Calculated properties

Q: What does r²SCAN give for interstitial C at the coincidence interface of tetragonal MoSi2(110) with N-terminated WC-type TaN(0001) (one solute atom per 0.71 nm², matched at 4:9 surface cells, rotated by 0.1°, TaN strained by 2.8% and 2.5%) (remark: this method missed its lab check; an idealized interface, with no sites tried inside the TaN; the fracture surfaces are metastable; the host has moments that may be an artifact)?
A: The Rice-Wang change in the work of separation per solute atom (negative if embrittling) (solute on the MoSi2 fracture surface) is -1.15 eV and the change in the work of separation per area (solute on the MoSi2 fracture surface) is -0.26 J/m².

Task: estimate the RPBE result for Mo replacing Si at the coincidence heterointerface of the tetragonal polymorph of WSi2, (110) face, and the Ti-terminated (111) face of TiN (one solute atom per 0.71 nm², with TiN strained 1.2% and 0.4% to fit a 4:9 surface-cell match at 0.2° rotation) (remark: the same calculation in r2SCAN missed its lab check; an idealized interface, with no sites tried inside the TiN; the conductor would break within itself first).
Answer: Rice-Wang change in the work of separation per solute atom (negative if embrittling) (solute on the WSi2 fracture surface) -0.96 eV

Task: estimate the r²SCAN result for a solute Co atom at the coincidence boundary between the (0001) faces of Ru and Ti (1.01 nm² of interface per solute atom, supercell with 16:13 surface cells, rotation angle 13.9°, in-plane strains in Ti of 2.2% and 2.2%) (remark: this method missed its lab check; an idealized interface, with no sites tried inside the Ti; the conductor would break within itself first).
Answer: Rice-Wang change in the work of separation per solute atom (negative if embrittling) (solute on the Ti fracture surface) 0.19 eV and change in the work of separation per area (solute on the Ti fracture surface) 0.03 J/m²

Q: What does r²SCAN give for Ru incorporated on the Si sublattice where C54-type TiSi2(001) coherently joins O-terminated low-quartz SiO2(0001) (one solute atom per 0.59 nm², matched at 1:1 surface cells, rotated by 0.1°, SiO2 strained by -2.9% and -3.4%, with a the shortest axis and c the longest) (remark: this method missed its lab check; an idealized interface, with no sites tried inside the SiO2; may depend strongly on the coverage; the host has moments that may be an artifact; the conductor would break within itself first; the fracture surfaces are metastable; the bare oxygen-rich face may have a lower form)?
A: The Rice-Wang change in the work of separation per solute atom (negative if embrittling) (solute on the TiSi2 fracture surface) is -0.25 eV and the change in the work of separation per area (solute on the TiSi2 fracture surface) is -0.07 J/m².

Task: estimate the r²SCAN result for W at the Cu/TaN coincidence phase boundary, (111) plane of Cu against the N-terminated (0001) plane of WC-type TaN (one solute atom per 0.66 nm², with TaN strained -0.6% and -0.6% to fit a 4:3 surface-cell match at 30° rotation) (remark: this method missed its lab check; an idealized interface, with no sites tried inside the TaN; the two sides sheared, so it depends on the coverage; the fracture surfaces are metastable).
Answer: Rice-Wang change in the work of separation per solute atom (negative if embrittling) (solute on the TaN fracture surface) -0.49 eV and change in the work of separation per area (solute on the TaN fracture surface) -0.12 J/m²

Q: What does r²SCAN give for P substituting for Ni at the (111) twin boundary in MnP-type NiSi (one solute atom per 1.14 nm²) (remark: not checked against measurements; the cut leaves faces that lie above the crystal's plain ones)?
A: The Rice-Wang change in the work of separation per solute atom (negative if embrittling) (solute left where the cleavage finds it) is -2.35 eV, the change in the work of separation per area (solute left where the cleavage finds it) is -0.33 J/m² and the free-surface segregation energy from a substitutional site in bulk NiSi (negative if bound) (solute left where the cleavage finds it) is -3.82 eV.

Task: estimate the RPBE result for Be solute atom at the [001] symmetric tilt Σ5 (310) grain boundary in face-centred cubic Cu (Γ = 1/0.81 atoms/nm²) (remark: only its sign in r2SCAN was checked against measurements).
Answer: Rice-Wang change in the work of separation per solute atom (negative if embrittling) (solute left where the cleavage finds it) 0.63 eV

Task: estimate the RPBE result for Cu substituting for Ti at the Σ5 (310)[001] symmetric tilt grain boundary in rock-salt TiN (one solute atom per 0.57 nm²) (remark: not checked against measurements).
Answer: Rice-Wang change in the work of separation per solute atom (negative if embrittling) (solute at its most stable site on either fracture surface) -0.32 eV